DFT results

With RPBE//rev-vdW-DF2, we obtain for the reaction AlH2(dmap)* → AlH2* + dmap* on Al/Ni-terminated NiAl(110) (dmap: 1-dimethylamino-2-propoxide) (remark: this method puts whole depositions too far uphill) a reaction energy at infinite separation of the adsorbed species of 0.99 eV.